RbMnCl4 (space group R-3, no. 148) | DFT-PBE | calculated minimum direct energy gap: 1.61 eV
YZrI6 (space group P2/m) | DFT-HSE06 | calculated minimum direct energy gap: 1.10 eV
Tl4Ge3Te8 (space group C2) | DFT-HSE06 | calculated minimum direct energy gap: 0.69 eV
SiC (silicon carbide) (space group Pbam, no. 55) | DFT-HSE06 | calculated minimum direct energy gap: 3.76 eV; vs lab value: SiC (cubic, F-43m): smallest direct gap = 6.0 eV (300 K)
AcMoBO6 (space group P21, no. 4) | DFT-HSE06 | calculated minimum direct energy gap: 5.52 eV
ordered Rb0.5K0.5GeCl3 (space group P21, no. 4) | DFT-HSE06 | calculated minimum direct energy gap: 4.81 eV
Li3AsO4 (lithium arsenate) (space group I-42m, no. 121) | DFT-HSE06 | calculated minimum direct energy gap: 6.67 eV
bismuthinite (bismuth sulfide) (space group Pnma, no. 62) | DFT-HSE06 | calculated minimum direct energy gap: 2.04 eV; vs lab value: Bi2S3 (Pnma): smallest direct gap = 1.7 eV (electrodeposited film)